Computed values

[r²SCAN with spin–orbit coupling] monoclinic Pb₂PtF₈ [#12]: valence spin splitting = 0.00 meV, valence spin splitting coefficient α = 0.00 eV Å, conduction spin splitting = 0.00 meV, conduction spin splitting coefficient α = 0.00 eV Å